DFT results

When the zinc–carbon complex (ZnAl–CO) in alpha-Al2O3 (in its lowest form at each charge) is calculated with DD-r²SCAN (remark: not checked against measurements), the trace of the relaxation volume tensor for q = +2, EF at the VBM is 10.6 Å3 and the charge-state +2 relaxation volume, Fermi level pinned to the conduction band edge is 26.7 Å3.